compound  space group  system  functional  remark  substitution energy [eV]
SrB6  Pm-3m, No. 221  La_Sr, site fraction 1/8  AM05  doubtful: it includes the strain energy of another functional's geometry  -1.06